1. amorphous gallium-zinc oxide (1:1 Ga:Zn), Zn atom (bonded to 4 O; 3.80 Å from the defect) at an O vacancy (charge +2; the missing O was bonded to 2 Ga and 2 Zn; nearest metals Ga at 1.8 Å, Ga at 2.4 Å, Zn at 2.5 Å, Zn at 2.8 Å and Zn at 2.8 Å): r²SCAN (remark: such values missed their lab check; a learned potential made the glass; includes a lasting rearrangement of the glass) nuclear quadrupole coupling constant C_Q of ⁶⁷Zn -22.4 MHz, EFG asymmetry parameter η 0.55
2. amorphous InGaZnO4 of low density (4.75 g/cm³), Zn atom (bonded to 4 O; 3.06 Å from the defect) at an O vacancy holding one H (charge -1; as H on metal; the missing O was bonded to 1 In, 1 Ga and 1 Zn; nearest metals In at 2.0 Å, Zn at 2.0 Å, Ga at 2.0 Å, Ga at 3.0 Å and Zn at 3.7 Å): r²SCAN (remark: such values missed their lab check; a learned potential made the glass; it may ionize in a larger cell; metals trap two of the electrons, and in HSE06 such forms are almost never as stable as charge +1) nuclear quadrupole coupling constant C_Q of ⁶⁷Zn 28.7 MHz, EFG asymmetry parameter η 0.39
3. amorphous gallium-zinc oxide (2:1 Ga:Zn), Zn atom (bonded to 4 O at 1.91 to 2.09 Å), pristine structure from quench run 1: r2SCAN with semicore states (remark: such values missed their lab check; a learned potential made the glass) nuclear quadrupole coupling constant C_Q of ⁶⁷Zn 27.1 MHz
4. amorphous In-Ga-Zn oxide (In:Ga:Zn = 1:1:2), Zn atom (bonded to 4 O; 3.29 Å from the defect) at an O vacancy (charge 0; the missing O was bonded to 2 In and 2 Zn; nearest metals Zn at 1.7 Å, In at 2.2 Å, In at 2.6 Å, Zn at 3.0 Å and Ga at 3.1 Å): r²SCAN (remark: such values missed their lab check; a learned potential made the glass) nuclear quadrupole coupling constant C_Q of ⁶⁷Zn -24.0 MHz, EFG asymmetry parameter η 0.89